tetragonal Ga2PSb (I-42d, #122), (110) surface, 16.3 Å film; mTASK; EA 3.37 eV
B3 beryllium sulfide, point defect Si_Be, 1 in 27; r²SCAN+rVV10 (remark: doubtful: it includes the strain energy of another functional's geometry); ΔE_sub 5.29 eV
orthorhombic Al3Cu2Hf2NiSc (Amm2, #38); GGA-PBEsol; θD^el 375.3 K
orthorhombic CdPb5S3Se3 (Pmm2, #25), point defect I_S (site 1 of 3), 1 in 6; r²SCAN; ΔE_sub 0.94 eV
orthorhombic Hf-Au compound HfAu5 (Cmmm, #65); PET-OMat-S (machine-learned potential); enthalpy of formation -0.29 eV/atom
monoclinic vanadium niobium oxide (VNbO4) (C2/m, #12); GGA-PBEsol; lowest optical-branch frequency at the BZ center (negative for an imaginary mode) 91.94 cm-1
tetragonal rubidium nickel hydride (Rb2NiH4) (I4/mmm, #139), (100) surface, 8.8 Å film; HSE; computed direct band gap 2.792 eV
orthorhombic Ge3Si5Sn4 (Pmm2, #25), neutral point defect Ge_Sn (site 2 of 4), 24-atom cell; HSE; density of states N(E) averaged over approximately EF ± 0.4 eV 0.033 states/eV per atom